Relaxed structures from a DFT study of interstitial H in amorphous In-Sn oxide (In:Sn = 5:1)

They can include metastable forms and reference structures, such as a clean host or a free molecule. Learned potentials proposed many of the starting structures, and made any amorphous part.

A periodic cell (HIn50O95Sn10, charge +1), relaxed in r2SCAN:
156
Lattice="12.693 0 0 0 12.693 0 0 0 12.693" pbc="T T T"
In 11.989 3.312 0.135
In 0.72 6.825 0.105
Sn 3.708 0.837 0.158
In 3.299 4.616 0.293
O 2.98 6.97 0.325
O 11.473 7.747 0.527
In 2.545 10.388 0.561
O 5.729 4.682 0.755
O 8.683 5.415 0.835
O 9.798 9.82 0.941
O 2.305 12.457 0.984
O 0.524 10.06 1.094
O 5.362 0.233 1.224
O 3.931 2.61 1.155
O 12.512 1.702 1.326
In 0.025 12.359 1.339
In 6.068 2.604 1.358
O 7.064 10.36 1.45
Sn 6.896 6.222 1.521
O 8.088 2.364 1.678
O 8.15 7.83 1.896
In 8.901 11.585 1.889
O 11.422 4.106 2.137
In 9.284 3.992 2.247
O 0.896 7.021 2.235
O 2.925 4.999 2.292
O 10.847 12.058 2.347
In 3.305 7.014 2.504
In 10.139 8.416 2.492
O 2.852 9.139 2.457
O 5.489 7.193 2.807
In 0.682 9.044 3.025
O 7.413 5.056 3.094
In 12.578 2.474 3.234
In 6.942 8.98 3.169
In 3.58 3.324 3.277
O 10.302 6.452 3.278
O 5.523 2.161 3.433
In 12.28 5.821 3.424
O 0.706 12.126 3.361
O 7.577 12.438 3.381
In 5.546 12.654 3.391
O 1.974 2.126 3.542
O 8.856 9.926 3.558
O 3.73 11.731 3.717
O 11.5 9.319 3.863
Sn 3.528 9.713 4.294
In 11.577 11.893 4.314
In 2.255 0.32 4.443
O 8.959 3.549 4.375
O 0.22 4.16 4.444
O 5.525 9.799 4.43
H 9.307 10.171 4.387
O 11.472 1.362 4.588
In 6.77 3.523 4.586
O 4.734 4.597 4.551
In 8.805 5.934 4.667
O 3.499 7.544 4.764
O 7.519 7.682 4.815
O 1.605 9.856 4.758
O 0.272 7.181 4.961
In 5.56 6.64 5.052
In 7.981 12.053 5.376
O 9.925 11.54 5.516
In 10.024 2.295 5.711
O 5.83 12.165 5.708
O 7.121 5.258 5.797
O 3.525 1.67 5.929
In 11.69 8.57 5.96
O 9.976 7.098 6.14
O 2.176 4.839 6.234
O 12.3 10.861 6.206
O 8.183 1.232 6.286
In 1.884 6.926 6.322
In 3.995 3.827 6.386
O 10.906 4.089 6.364
Sn 0.265 4.185 6.443
O 3.591 10.104 6.371
O 1.747 12.513 6.432
O 5.978 2.922 6.51
Sn 5.608 10.215 6.508
O 7.614 10.282 6.616
Sn 1.53 10.531 6.71
O 5.79 8.153 6.8
In 8.206 8.166 6.835
In 5.374 1.004 6.997
O 0.603 2.4 7.297
O 0.945 8.64 7.286
In 10.701 11.499 7.475
O 10.481 1.188 7.559
O 4.884 5.477 7.582
O 12.644 5.817 7.592
O 10.562 9.363 7.58
Sn 2.357 1.314 7.679
In 10.363 5.621 7.705
In 6.833 4.477 7.821
O 8.244 6.121 8.075
Sn 8.532 1.229 8.329
O 3.448 2.923 8.278
O 2.724 6.862 8.344
O 8.498 3.252 8.363
In 4.661 7.657 8.433
O 3.972 0.308 8.536
O 5.49 10.509 8.527
O 6.623 0.746 8.738
O 1.832 10.779 8.719
O 8.972 11.913 8.78
In 11.934 1.867 8.899
O 8.273 8.716 8.888
O 11.215 3.962 9.173
In 3.53 4.863 9.195
In 7.449 10.589 9.244
O 11.693 12.281 9.26
In 1.587 8.49 9.402
O 1.348 0.947 9.468
O 5.693 3.633 9.502
O 10.798 6.687 9.521
In 10.472 8.728 9.558
O 1.552 4.214 9.654
In 3.814 11.12 9.741
In 12.606 5.534 9.816
In 7.801 6.965 9.975
O 3.635 8.898 9.975
In 5.22 1.629 10.055
O 5.74 7.021 10.051
In 9.481 3.662 10.23
Sn 0.588 11.553 10.248
O 9.297 1.455 10.29
O 12.599 9.561 10.353
Sn 1.568 2.611 10.801
O 8.07 5.062 10.817
O 1.063 7.018 10.767
O 9.988 10.188 10.914
In 10.116 12.231 10.878
O 12.335 2.165 10.996
O 3.427 2.034 11.235
O 4.12 5.197 11.185
O 7.003 10.21 11.227
In 6.144 4.502 11.342
O 2.264 11.233 11.252
O 4.791 12.485 11.293
O 9.129 7.729 11.395
In 4.533 7.808 11.723
O 6.473 2.335 11.891
O 11.971 5.315 11.995
O 12.068 11.875 11.964
O 9.934 3.291 12.276
In 8.501 1.775 12.407
In 10.139 6.226 12.367
In 11.516 9.74 12.39
O 1.472 3.687 12.509
O 6.409 7.396 12.625
In 5.899 11.235 12.642
O 8.811 12.464 12.592
In 8.033 8.999 12.652
O 4.384 9.757 12.669

A periodic cell (HIn50O95Sn10, charge -1), relaxed in r2SCAN:
156
Lattice="12.693 0 0 0 12.693 0 0 0 12.693" pbc="T T T"
O 4.39 9.827 0.013
In 12.005 3.315 0.112
Sn 3.757 0.845 0.155
O 3.117 6.945 0.235
In 3.391 4.618 0.257
In 2.541 10.429 0.624
O 5.785 4.736 0.679
O 8.773 5.49 0.826
O 2.333 12.506 0.993
O 3.967 2.623 1.143
O 9.849 9.79 1.06
O 5.392 0.24 1.218
O 0.535 10.159 1.201
O 12.586 1.759 1.329
In 6.097 2.665 1.357
O 7.081 10.398 1.419
In 0.045 12.406 1.388
Sn 6.959 6.269 1.503
O 8.111 2.434 1.675
O 8.19 7.867 1.957
In 8.916 11.59 1.959
O 11.431 4.153 2.104
O 1.016 6.903 2.104
H 11.69 8.123 2.211
In 9.304 4.052 2.263
O 3.068 5.007 2.25
O 2.813 9.124 2.443
O 10.874 12.09 2.383
In 3.309 7.031 2.45
O 5.506 7.206 2.787
In 10.024 8.633 2.9
O 7.416 5.051 3.065
In 0.53 8.95 3.086
In 12.615 2.531 3.243
In 6.952 9.036 3.161
In 3.626 3.356 3.287
In 12.247 5.894 3.31
O 5.526 2.195 3.421
O 10.244 6.449 3.372
O 0.717 12.284 3.405
O 7.61 12.623 3.352
In 5.583 12.681 3.389
O 2.01 2.204 3.605
O 8.677 10.141 3.713
O 3.759 11.745 3.679
O 11.462 9.61 4.198
Sn 3.492 9.723 4.259
In 2.317 0.367 4.444
O 8.943 3.507 4.394
O 0.259 4.279 4.391
O 5.484 9.724 4.432
In 11.618 11.885 4.372
O 11.531 1.441 4.587
In 6.79 3.522 4.578
O 4.756 4.629 4.584
In 8.809 5.905 4.729
O 3.479 7.543 4.73
O 1.578 9.938 4.717
O 0.29 7.32 4.817
O 7.554 7.685 4.825
In 5.582 6.676 4.997
In 8.11 11.786 5.209
O 5.879 12.088 5.642
In 9.977 2.165 5.708
O 10.041 12.024 5.675
O 7.114 5.263 5.801
O 3.631 1.691 5.935
In 11.703 8.621 6.073
In 1.88 6.934 6.224
O 10.009 7.119 6.19
O 8.101 1.098 6.325
O 10.904 4.026 6.339
O 2.198 4.837 6.275
O 3.59 10.072 6.347
In 4.048 3.83 6.416
Sn 0.259 4.168 6.385
O 12.363 10.992 6.363
O 1.884 12.529 6.424
O 6.023 2.926 6.501
Sn 5.61 10.189 6.486
O 7.627 10.262 6.68
Sn 1.571 10.563 6.703
O 5.797 8.128 6.788
In 5.557 0.96 6.934
In 8.234 8.167 6.856
O 0.657 2.392 7.246
O 0.952 8.648 7.234
O 12.636 5.829 7.505
O 10.494 1.246 7.632
In 10.743 11.557 7.558
Sn 2.443 1.335 7.67
O 4.907 5.449 7.675
In 10.362 5.574 7.685
O 10.562 9.421 7.661
In 6.876 4.456 7.824
O 8.251 6.116 8.081
O 2.75 6.926 8.24
Sn 8.543 1.203 8.335
O 3.483 2.957 8.319
O 8.563 3.239 8.315
In 4.71 7.64 8.449
O 4.05 0.314 8.502
O 5.483 10.464 8.508
O 1.896 10.787 8.713
O 6.666 0.613 8.758
In 12.006 1.909 8.884
O 8.271 8.713 8.913
O 9.032 11.9 8.87
In 3.344 4.957 9.119
O 11.21 3.971 9.161
In 7.452 10.609 9.21
O 11.729 12.342 9.324
O 1.404 0.967 9.441
In 1.613 8.507 9.359
O 5.925 3.457 9.457
O 10.807 6.701 9.479
O 1.451 4.153 9.558
In 10.502 8.745 9.645
In 3.838 11.124 9.735
In 12.577 5.543 9.775
In 5.226 1.58 10.003
In 7.811 6.962 9.994
O 3.668 8.9 9.974
O 5.74 6.995 10.104
In 9.48 3.639 10.227
O 9.25 1.455 10.321
O 12.646 9.578 10.272
Sn 0.618 11.551 10.256
O 1.257 6.889 10.614
Sn 1.611 2.624 10.796
O 8.077 5.051 10.807
In 10.137 12.247 10.909
O 12.382 2.158 10.994
O 10.032 10.201 11.017
O 4.106 4.95 11.055
O 3.443 1.986 11.219
O 7.023 10.2 11.206
In 6.15 4.431 11.261
O 2.287 11.224 11.267
O 4.82 12.472 11.269
O 9.134 7.741 11.389
In 4.626 7.936 11.738
O 6.467 2.3 11.929
O 12.005 5.258 11.93
O 12.114 11.893 11.991
O 9.952 3.266 12.267
In 8.504 1.768 12.429
In 10.24 6.297 12.352
O 1.524 3.751 12.47
In 11.556 9.807 12.506
O 11.738 7.772 12.595
In 5.95 11.264 12.617
O 8.842 12.461 12.635
In 0.865 6.756 12.655
O 6.478 7.498 12.651
In 8.128 9.051 12.679

A periodic cell (HIn50O95Sn10, charge -1), relaxed in HSE06:
156
Lattice="12.693 0 0 0 12.693 0 0 0 12.693" pbc="T T T"
In 8.1 9.031 -0.001
In 11.999 3.312 0.117
Sn 3.77 0.849 0.154
In 3.377 4.612 0.237
O 3.097 6.953 0.217
In 2.528 10.44 0.603
O 5.817 4.735 0.664
O 8.793 5.507 0.838
O 2.336 12.509 0.957
O 3.993 2.625 1.128
O 9.82 9.767 1.062
O 5.374 0.208 1.215
O 0.545 10.162 1.221
O 12.546 1.759 1.35
In 6.115 2.692 1.351
O 7.07 10.391 1.412
In 0.042 12.414 1.402
Sn 6.961 6.271 1.5
O 8.12 2.451 1.67
O 8.175 7.862 1.971
In 8.92 11.57 1.963
O 11.415 4.154 2.111
O 1.008 6.902 2.104
O 3.118 5.023 2.223
H 11.685 8.127 2.205
In 9.299 4.062 2.273
In 3.316 7.047 2.423
O 2.834 9.132 2.438
O 10.888 12.026 2.388
O 5.501 7.199 2.784
In 10.023 8.633 2.913
O 7.409 5.057 3.057
In 0.531 8.941 3.096
In 6.954 9.041 3.165
In 12.602 2.517 3.263
In 3.629 3.367 3.265
In 12.239 5.893 3.314
In 5.591 0.006 3.38
O 5.538 2.213 3.401
O 10.248 6.468 3.41
O 0.698 12.357 3.424
O 7.606 12.589 3.356
O 2.015 2.228 3.607
O 8.679 10.127 3.7
O 3.771 11.777 3.697
O 11.475 9.59 4.213
Sn 3.5 9.745 4.245
In 2.323 0.391 4.447
O 8.929 3.548 4.409
O 0.206 4.27 4.404
O 5.484 9.739 4.424
In 11.611 11.886 4.381
O 11.459 1.443 4.565
In 6.778 3.542 4.579
O 4.737 4.624 4.585
In 8.793 5.91 4.735
O 3.489 7.557 4.722
O 1.592 9.953 4.696
O 0.291 7.309 4.828
O 7.532 7.678 4.825
In 5.575 6.679 4.967
In 8.115 11.796 5.221
In 9.975 2.21 5.731
O 10.044 11.93 5.69
O 5.896 12.103 5.662
O 7.088 5.275 5.798
O 3.624 1.708 5.941
In 11.71 8.615 6.078
O 2.18 4.865 6.239
In 1.912 6.953 6.197
O 9.982 7.133 6.214
O 8.161 1.103 6.315
O 3.597 10.102 6.322
In 4.033 3.847 6.411
O 10.897 4.043 6.37
Sn 0.25 4.197 6.394
O 12.388 11.018 6.358
O 1.903 12.545 6.421
O 6.017 2.921 6.486
Sn 5.609 10.2 6.483
O 7.616 10.237 6.654
Sn 1.582 10.579 6.688
O 5.774 8.139 6.79
In 8.188 8.144 6.849
In 5.522 0.968 6.94
O 0.648 2.424 7.24
O 0.996 8.655 7.206
O 12.613 5.82 7.538
O 10.509 1.239 7.647
In 10.765 11.546 7.568
Sn 2.43 1.359 7.665
O 4.91 5.429 7.706
In 10.361 5.593 7.701
O 10.652 9.421 7.697
In 6.865 4.424 7.826
O 8.239 6.083 8.082
O 2.76 6.904 8.231
Sn 8.554 1.18 8.329
O 3.443 2.994 8.279
O 8.541 3.208 8.329
In 4.715 7.606 8.444
O 4.04 0.349 8.51
O 5.498 10.507 8.499
O 6.667 0.638 8.726
O 1.898 10.805 8.693
In 12.013 1.915 8.888
O 8.292 8.694 8.893
O 9.025 11.88 8.861
In 3.345 4.943 9.136
O 11.199 3.965 9.184
In 7.462 10.573 9.213
In 1.629 8.48 9.332
O 11.741 12.326 9.339
O 1.394 1.009 9.417
O 5.894 3.431 9.467
O 10.792 6.69 9.508
O 1.461 4.163 9.607
In 10.542 8.735 9.652
In 3.825 11.127 9.71
In 12.565 5.526 9.796
O 3.668 8.895 9.942
In 5.248 1.547 10.018
In 7.832 6.943 9.981
O 5.768 7.051 10.102
In 9.464 3.615 10.221
O 12.676 9.543 10.231
O 9.242 1.426 10.321
Sn 0.604 11.492 10.252
O 1.23 6.892 10.607
Sn 1.61 2.607 10.8
O 8.06 5.028 10.788
In 10.143 12.232 10.907
O 12.388 2.161 10.999
O 10.08 10.19 11.008
O 4.128 4.973 11.061
O 3.441 1.969 11.216
O 7.057 10.231 11.22
O 2.28 11.212 11.242
In 6.155 4.397 11.261
O 4.814 12.461 11.271
O 9.106 7.728 11.406
In 4.616 7.926 11.724
O 6.492 2.282 11.942
O 12.01 5.269 11.966
O 12.131 11.859 11.997
O 9.956 3.254 12.245
In 8.528 1.758 12.443
In 10.249 6.317 12.361
O 1.534 3.71 12.479
In 0.856 6.785 12.65
O 11.74 7.795 12.572
In 11.533 9.821 12.556
In 5.918 11.232 12.619
O 6.446 7.51 12.681
O 4.36 9.814 12.679
O 8.919 12.477 12.662

A periodic cell (HIn50O95Sn10, charge +1), relaxed in r2SCAN:
156
Lattice="12.693 0 0 0 12.693 0 0 0 12.693" pbc="T T T"
In 0.852 6.881 0.044
O 6.477 7.564 0
Sn 3.834 0.917 0.13
In 11.984 3.319 0.114
In 3.316 4.665 0.231
O 3.068 7.003 0.288
O 11.689 7.797 0.386
O 5.619 4.913 0.488
In 2.614 10.508 0.579
O 8.761 5.506 0.902
O 2.343 12.584 0.9
O 4.026 2.7 1.11
O 9.841 9.731 1.1
O 0.593 10.143 1.089
O 5.369 0.161 1.188
O 12.498 1.739 1.337
In 0.076 12.414 1.336
In 6.143 2.968 1.361
O 7.09 10.396 1.385
Sn 6.899 6.237 1.496
O 8.037 2.182 1.595
In 8.915 11.597 1.943
In 9.279 3.813 2.005
O 11.432 4.188 2.095
O 8.13 7.788 2.086
O 2.924 5.036 2.25
O 0.979 7.118 2.22
O 10.9 12.036 2.339
O 2.918 9.189 2.447
In 3.36 7.044 2.5
O 7.107 4.551 2.659
O 5.528 7.158 2.835
In 9.934 8.588 2.905
In 0.706 9.148 2.984
In 6.852 9.094 3.077
In 12.61 2.582 3.204
In 3.61 3.354 3.216
In 5.596 0.041 3.336
In 12.333 5.926 3.326
O 0.8 12.019 3.329
O 5.49 2.179 3.39
O 10.328 6.523 3.445
O 7.626 12.584 3.353
O 1.988 2.182 3.53
O 8.65 10.1 3.728
O 3.779 11.777 3.709
O 11.556 9.39 3.952
O 9.064 3.35 4.169
H 7.98 7.169 4.347
Sn 3.548 9.776 4.291
In 11.657 11.84 4.298
In 2.278 0.361 4.41
O 0.171 4.263 4.429
In 6.825 3.48 4.495
O 4.764 4.618 4.517
O 5.521 9.752 4.471
O 11.676 1.367 4.562
O 3.534 7.557 4.763
O 1.629 9.8 4.778
O 7.429 7.757 4.876
In 9.495 5.327 4.97
O 0.277 7.145 5.001
In 5.537 6.578 5.187
In 8.11 11.75 5.201
In 10.025 1.969 5.602
O 7.45 5.195 5.593
O 10.075 12.079 5.599
O 5.926 12.098 5.667
O 3.569 1.667 5.897
In 11.757 8.546 6.032
In 1.987 6.971 6.222
O 10.042 7.062 6.231
O 12.327 10.823 6.237
O 8.146 1.127 6.276
In 4.024 3.817 6.319
O 10.753 4.113 6.271
O 2.175 4.864 6.279
O 6.018 2.934 6.422
Sn 0.236 4.232 6.411
O 3.619 10.142 6.37
O 1.742 12.534 6.395
Sn 5.648 10.222 6.529
O 7.685 10.241 6.697
Sn 1.571 10.545 6.708
In 5.496 0.976 6.91
In 8.31 8.148 6.902
O 5.865 8.192 6.866
O 0.576 2.433 7.233
O 5.043 5.596 7.238
O 1.024 8.62 7.291
In 10.747 11.533 7.492
Sn 2.372 1.344 7.627
O 10.501 1.269 7.61
O 12.555 5.758 7.644
O 10.552 9.385 7.587
In 6.898 4.47 7.696
In 10.34 5.569 7.859
O 8.229 6.134 8.084
O 3.406 3.005 8.198
Sn 8.544 1.241 8.297
O 2.805 6.833 8.278
O 8.499 3.267 8.401
O 4.006 0.38 8.472
In 4.77 7.56 8.469
O 5.528 10.585 8.524
O 6.646 0.756 8.72
O 1.887 10.793 8.705
O 9.034 11.926 8.817
In 11.973 1.928 8.9
O 8.333 8.707 8.956
In 3.24 4.891 9.076
O 11.125 3.976 9.242
In 7.496 10.6 9.209
O 5.69 3.673 9.309
O 11.729 12.287 9.265
O 1.36 0.977 9.422
In 1.66 8.492 9.386
O 1.367 4.094 9.599
O 10.792 6.732 9.587
In 10.548 8.782 9.602
In 3.857 11.178 9.708
In 12.554 5.527 9.879
O 3.729 8.872 9.931
In 5.229 1.695 9.974
In 7.895 6.961 10.036
O 5.798 6.881 10.133
Sn 0.616 11.532 10.241
O 9.251 1.445 10.314
In 9.413 3.625 10.338
O 12.642 9.547 10.303
O 1.177 6.951 10.685
Sn 1.566 2.566 10.833
O 8.045 5.059 10.867
In 10.155 12.243 10.876
O 12.319 2.13 11.01
O 3.932 5.09 11.001
O 10.035 10.191 11.009
In 6.017 4.625 11.11
O 3.446 2.044 11.187
O 7.029 10.18 11.18
O 2.302 11.205 11.22
O 4.843 12.529 11.223
O 9.178 7.743 11.471
In 4.62 7.921 11.74
O 6.399 2.425 11.828
O 12.001 5.318 12.014
O 12.11 11.884 11.963
In 8.34 1.648 12.329
O 9.874 3.19 12.403
O 1.486 3.671 12.511
In 10.254 6.344 12.501
In 11.531 9.795 12.496
In 5.961 11.279 12.559
O 8.808 12.368 12.575
In 8.114 9.064 12.666
O 4.418 9.831 12.653

A periodic cell (HIn50O95Sn10, charge +1), relaxed in HSE06:
156
Lattice="12.693 0 0 0 12.693 0 0 0 12.693" pbc="T T T"
In 0.864 6.863 0.003
O 6.46 7.599 0.021
Sn 3.843 0.907 0.132
In 11.971 3.307 0.121
In 3.328 4.646 0.208
O 3.059 6.995 0.251
O 11.729 7.808 0.3
O 5.636 4.922 0.428
In 2.588 10.508 0.567
O 8.772 5.519 0.914
O 2.345 12.575 0.872
O 4.045 2.691 1.098
O 9.826 9.681 1.128
O 5.348 0.119 1.187
O 0.597 10.153 1.155
In 6.151 2.996 1.328
O 12.506 1.744 1.354
O 7.093 10.385 1.372
In 0.083 12.424 1.363
Sn 6.892 6.245 1.477
O 8.034 2.212 1.59
In 9.278 3.824 2.009
In 8.925 11.569 1.959
O 11.424 4.172 2.1
O 8.11 7.763 2.134
O 2.99 5.049 2.217
O 0.961 7.085 2.195
O 10.916 11.981 2.348
O 2.92 9.177 2.448
In 3.383 7.055 2.464
O 7.065 4.564 2.629
O 5.516 7.161 2.807
In 9.903 8.583 2.957
In 0.705 9.079 3.009
In 6.832 9.095 3.069
In 12.612 2.564 3.226
In 3.627 3.371 3.205
In 5.611 0.066 3.322
In 12.327 5.915 3.326
O 5.496 2.195 3.369
O 0.78 12.179 3.371
O 7.625 12.553 3.356
O 10.339 6.526 3.459
O 2.002 2.232 3.573
O 8.623 10.085 3.73
O 3.794 11.82 3.723
O 11.558 9.361 3.957
O 9.042 3.393 4.163
H 7.893 7.154 4.338
Sn 3.552 9.813 4.269
In 11.656 11.884 4.316
In 2.309 0.408 4.443
O 0.134 4.264 4.439
In 6.808 3.514 4.472
O 4.749 4.621 4.529
O 5.513 9.772 4.46
O 11.584 1.398 4.551
O 1.639 9.857 4.74
O 3.541 7.571 4.752
O 7.372 7.744 4.887
In 9.48 5.355 4.972
O 0.285 7.174 4.983
In 5.512 6.58 5.196
In 8.115 11.756 5.216
In 10.011 2.055 5.644
O 7.455 5.196 5.582
O 10.08 11.973 5.618
O 5.942 12.112 5.696
O 3.577 1.705 5.936
In 11.767 8.569 6.034
In 2.007 6.996 6.178
O 10.018 7.093 6.238
O 12.36 10.84 6.237
O 8.203 1.115 6.283
In 4.032 3.854 6.346
O 10.733 4.144 6.27
O 2.163 4.901 6.26
O 3.622 10.174 6.337
O 6.026 2.93 6.396
Sn 0.238 4.257 6.411
O 1.779 12.562 6.415
Sn 5.641 10.234 6.529
O 7.671 10.224 6.692
Sn 1.593 10.57 6.695
In 5.494 0.99 6.925
In 8.263 8.13 6.902
O 5.844 8.218 6.893
O 0.572 2.466 7.218
O 5.096 5.612 7.201
O 1.079 8.633 7.258
In 10.775 11.527 7.506
O 10.527 1.26 7.63
Sn 2.377 1.391 7.642
O 10.633 9.393 7.625
In 6.916 4.432 7.681
O 12.529 5.746 7.659
In 10.33 5.584 7.855
O 8.221 6.114 8.076
O 3.357 3.094 8.195
O 2.82 6.822 8.249
Sn 8.564 1.21 8.304
O 8.516 3.23 8.381
O 4.011 0.441 8.494
In 4.791 7.497 8.474
O 5.525 10.625 8.52
O 6.663 0.747 8.704
O 1.906 10.808 8.691
O 9.045 11.9 8.825
In 11.992 1.952 8.906
O 8.343 8.696 8.949
In 3.064 4.923 9.111
O 11.089 3.974 9.249
In 7.494 10.584 9.195
O 5.759 3.599 9.299
O 11.745 12.26 9.29
O 1.35 1.023 9.399
In 1.683 8.461 9.356
O 1.269 4.051 9.631
O 10.757 6.733 9.59
In 10.578 8.783 9.61
In 3.848 11.196 9.688
In 12.487 5.512 9.903
O 3.74 8.837 9.915
In 5.27 1.665 10.003
In 7.922 6.94 10.025
O 5.817 6.865 10.148
Sn 0.608 11.462 10.239
O 9.24 1.416 10.322
In 9.385 3.595 10.33
O 12.683 9.5 10.257
O 1.188 6.893 10.636
O 8.036 5.039 10.843
Sn 1.556 2.536 10.859
In 10.172 12.225 10.881
O 12.315 2.111 11.028
O 3.914 5.026 10.964
O 10.089 10.172 11.028
In 6.006 4.619 11.056
O 3.431 2.004 11.191
O 7.067 10.224 11.187
O 2.299 11.18 11.202
O 4.837 12.508 11.229
O 9.148 7.724 11.492
In 4.62 7.925 11.732
O 6.418 2.386 11.839
O 11.985 5.314 12.034
O 12.14 11.841 11.978
In 8.365 1.63 12.351
O 9.872 3.181 12.389
O 1.489 3.669 12.509
In 10.259 6.365 12.522
In 11.519 9.816 12.568
In 5.927 11.241 12.563
O 8.901 12.381 12.613
In 8.108 9.065 12.661
O 4.386 9.817 12.652

A periodic cell (HIn50O95Sn10, charge +1), relaxed in r2SCAN:
156
Lattice="12.693 0 0 0 12.693 0 0 0 12.693" pbc="T T T"
In 0.859 6.761 0.013
Sn 3.78 0.864 0.137
In 12.014 3.373 0.089
O 3.102 6.965 0.243
In 3.372 4.632 0.262
O 11.748 7.801 0.439
In 2.623 10.475 0.548
O 5.755 4.749 0.683
O 8.763 5.41 0.85
O 2.35 12.522 0.957
O 3.945 2.645 1.142
O 9.956 9.812 1.08
O 0.613 10.171 1.114
O 5.404 0.242 1.208
O 12.668 1.826 1.289
In 0.077 12.463 1.329
In 6.072 2.683 1.364
O 7.154 10.39 1.373
Sn 6.974 6.259 1.452
O 8.062 2.324 1.694
O 8.214 7.868 1.856
In 8.948 11.622 1.956
O 11.44 4.241 2.09
In 9.319 3.892 2.185
O 1.006 7.058 2.218
O 2.987 5.041 2.253
O 10.881 12.244 2.337
O 2.945 9.177 2.412
In 3.378 7.05 2.45
O 5.552 7.224 2.72
In 9.955 8.66 2.849
In 0.784 9.068 2.943
O 7.434 5.051 3.045
In 6.962 9.037 3.102
In 12.68 2.619 3.183
In 3.629 3.394 3.278
O 10.357 6.672 3.33
O 0.782 12.23 3.335
In 5.605 0.015 3.379
O 5.532 2.211 3.426
In 12.302 5.96 3.41
O 7.628 12.598 3.359
O 2.034 2.221 3.626
O 11.622 9.657 3.747
O 8.707 10.138 3.703
O 3.793 11.766 3.7
O 9.011 3.528 4.344
Sn 3.561 9.76 4.271
In 11.658 12.091 4.309
In 2.328 0.372 4.445
O 0.274 4.302 4.392
O 5.543 9.723 4.427
O 11.62 1.535 4.557
In 6.825 3.518 4.581
O 4.791 4.633 4.566
In 8.829 5.899 4.591
O 3.537 7.536 4.702
H 11.757 9.54 4.705
O 1.633 9.862 4.703
O 7.581 7.672 4.77
In 5.629 6.645 4.978
O 0.219 7.285 5.009
In 8.118 11.766 5.218
O 10.059 12.105 5.607
In 10.011 2.14 5.671
O 5.926 12.069 5.653
O 7.18 5.251 5.804
O 3.635 1.648 5.944
O 2.241 4.807 6.219
In 1.997 6.92 6.207
O 12.33 10.98 6.15
O 8.129 1.148 6.306
O 9.873 6.817 6.266
O 3.603 10.061 6.348
In 4.051 3.785 6.394
O 10.96 3.958 6.388
Sn 0.3 4.159 6.378
O 1.854 12.494 6.414
O 6.025 2.91 6.488
Sn 5.635 10.171 6.484
O 7.661 10.211 6.689
Sn 1.496 10.516 6.665
In 11.752 7.704 6.834
O 5.824 8.097 6.777
In 5.559 0.942 6.925
In 8.168 8.047 6.891
O 0.666 2.388 7.255
O 0.999 8.616 7.323
O 0.086 5.855 7.451
In 10.773 11.467 7.461
O 10.504 1.269 7.62
O 4.874 5.428 7.632
O 10.622 9.335 7.629
Sn 2.431 1.297 7.667
In 6.8 4.449 7.833
In 9.99 5.204 7.769
O 8.086 6.123 8.215
Sn 8.57 1.238 8.311
O 3.46 2.928 8.326
O 8.61 3.337 8.325
O 2.761 6.911 8.271
In 4.706 7.645 8.435
O 4.051 0.288 8.495
O 5.492 10.444 8.495
O 6.696 0.626 8.734
O 1.846 10.785 8.687
O 9.072 11.891 8.816
In 11.999 1.91 8.874
O 10.965 6.864 8.994
O 8.242 8.679 8.957
In 3.332 4.945 9.09
O 11.13 4.029 9.243
In 7.465 10.623 9.154
O 11.72 12.291 9.264
O 1.382 0.964 9.449
O 5.918 3.417 9.449
In 1.634 8.54 9.415
O 1.403 4.2 9.518
In 10.378 8.752 9.634
In 12.526 5.602 9.731
In 3.839 11.121 9.699
In 5.198 1.556 9.975
O 3.678 8.917 9.973
O 5.66 6.942 10.1
In 7.726 6.971 10.156
Sn 0.628 11.588 10.238
O 9.229 1.46 10.315
In 9.455 3.621 10.393
O 12.645 9.597 10.39
O 1.138 6.961 10.663
Sn 1.607 2.679 10.766
O 8.025 5.021 10.871
In 10.138 12.229 10.858
O 12.37 2.219 10.963
O 4.058 4.899 11.044
O 9.995 10.176 11.072
O 3.413 1.993 11.21
O 7.052 10.194 11.16
O 2.311 11.244 11.226
In 6.093 4.392 11.254
O 4.835 12.481 11.258
O 9.298 7.673 11.372
In 4.654 7.946 11.734
O 6.433 2.289 11.941
O 11.922 5.352 11.908
O 12.107 11.934 11.964
In 8.433 1.674 12.435
O 9.934 3.152 12.405
O 1.48 3.863 12.419
In 11.638 9.792 12.442
O 6.588 7.458 12.519
In 8.247 9.125 12.593
In 6.016 11.291 12.584
O 8.797 12.38 12.584
In 10.281 6.382 12.663
O 4.466 9.831 12.682
